DFT results

GaGe2Sb in I-42d
functional: r²SCAN
calculated band gap: 0.0 eV

Hf4Ti3CN6 in R3m
functional: PET-OMAD-S (machine-learned potential)
formation energy: -1.8 eV/atom

TiPdNi4 in F-43m, iron replacing palladium, substitution level 1/4
functional: r²SCAN
substitution energy: 0.4 eV

ordered ZrI0.5Cl0.5Br2 in Amm2
functional: SCAN+rVV10
formation energy: -1.8 eV/atom

SrCrF4 in I4/mcm, neutral antisite chromium on the strontium sublattice, pure-element reservoirs, 24-atom supercell
functional: r²SCAN
formation energy: 5.8 eV

MgH2OCl2(001) in Pnma, 16.9 Å thick film
functional: HSE
electron affinity: 3.2 eV

AgCdGaTe3 in Cm
functional: r²SCANh
calculated widest gap near the Fermi level: 0.788 eV
calculated gap between filled and empty levels: 0.788 eV

Sr2NiO4 in I4/mmm
functional: GGA-PBEsol
density of states within about 0.4 eV of the Fermi level: 0.931 states/eV per atom
spin polarisation near the Fermi level: -28.06 %
largest spin moment on one atom: 0.330 μB

Zr2Ti2CrN5 in I4mm, neutral vacant titanium site (site 1 of 2), 50-atom host supercell
functional: HSE
remark: not the ground state; doubtful
net spin moment of the cell: 13.38 μB

ordered Hf0.5Zr0.5As0.5P0.5 in P63mc, selenium replacing phosphorus, substitution level 1/8
functional: HSE
density of states within about 0.4 eV of the Fermi level: 0.231 states/eV per atom

TaTi2SiC4(11-20) in P3m1, 8.2 Å thick film
functional: r²SCAN+D3(BJ)
density of states within about 0.2 eV of the Fermi level: 0.202 states/eV per atom

Zr2Ta3NbN2 in P4mm
functional: PET-OMat-S (machine-learned potential)
energy of mixing from ZrNb2N and ZrTa2N in the P4/nmm structure: -1.330 meV/atom

SrGa2B2O7 in R32, germanium replacing gallium, 25% Ge doping
functional: GGA-PBEsol
remark: doubtful
net spin moment of the cell: 0.440 μB
largest spin moment on one atom: 0.073 μB

In6TeS2Se3 in Cm, sheet, 2 layers
functional: r²SCAN
mean electron effective mass: 0.19 m_e

SnGeSi4 in I-4m2, neutral antisite germanium on the silicon sublattice (next to 2 Ge and 2 Si), pure-element reservoirs, 30-atom supercell
functional: DFT-LDA
remark: doubtful: it includes the strain energy of another functional's geometry
formation energy: -0.1 eV

Sr2RuRhSi2 in P-4m2
functional: GGA-PBEsol
formation energy: -0.7 eV/atom

ScAuGa in P-6m2, neutral vacant scandium site (site 1 of 2), pure-element reservoirs, 36-atom supercell
functional: mBEEF
remark: doubtful: it includes the strain energy of another functional's geometry
formation energy: 2.8 eV

Ti3CuAl2(001) in P2/m, 13.7 Å thick film
functional: vdW-DF3-opt2
density of states within about 0.2 eV of the Fermi level: 1.175 states/eV per atom

Au3CuIn(001) in P21/c, 8.3 Å thick film
functional: DFT-LDA
remark: doubtful: it includes the strain energy of another functional's geometry
surface energy: 1.5 J/m2

ordered NbW0.5Mo1.5 in Cmmm
functional: PET-OMAD-S (machine-learned potential)
remark: without LO-TO splitting
highest zone-center phonon frequency: 256 cm-1

γ-ZrH in P42/mmc, Hf substituting for Zr, 12.5% Hf
functional: GGA-PBEsol
density of states within about 0.4 eV of the Fermi level: 0.546 states/eV per atom

ordered Ga0.5Al0.5P0.5Sb0.5 in P3m1, neutral vacant aluminum site (next to 1 P and 3 Sb), pure-element reservoirs, 48-atom supercell
functional: PET-OMat-S (machine-learned potential)
formation energy: 2.0 eV

ScNbSi(001) in P4/nmm, 14.6 Å thick film
functional: BLYP
remark: doubtful: it includes the strain energy of another functional's geometry
surface energy: 1.0 J/m2

WTi2SiC4(11-20) in P3m1, 4.8 Å thick film
functional: DFT-LDA
remark: doubtful: it includes the strain energy of another functional's geometry
surface energy: 2.3 J/m2

Ba2Ga3Si in P-6m2
functional: r²SCAN
density of states within about 0.4 eV of the Fermi level: 0.506 states/eV per atom

GaAl5 in P-3m1
functional: r²SCAN
density of states within about 0.4 eV of the Fermi level: 0.381 states/eV per atom

Mn2As2O7 (manganese pyroarsenate) in C2/m, (110) slab, 15.7 Å thick film
functional: GGA-PBEsol
remark: not the ground state
net magnetic moment: 0.9 μB/atom

ordered Hf0.5Ti0.5Zr2Ga2 in P4/m
functional: r²SCAN+SOC
remark: doubtful
net magnetic moment: 0.0 μB/atom

MgCN2 (magnesium cyanamide) in P63/mmc, boron replacing carbon, 12.5% B doping
functional: PBEsol0
calculated widest gap near the Fermi level: 4.384 eV
calculated gap between filled and empty levels: 0.000 eV
net spin moment of the cell: 1 μB
largest spin moment on one atom: 0.202 μB

Mg24CSe23 in R3
functional: r²SCAN0
remark: doubtful
calculated widest gap near the Fermi level: 1.470 eV

Ni3Sn2Sb in Cmcm
functional: HSE
calculated band gap: 0.0 eV

CaLa2Ag6(10-10) in P6/mmm, 21.4 Å thick film
functional: vdW-DF-cx
density of states within about 0.2 eV of the Fermi level: 0.707 states/eV per atom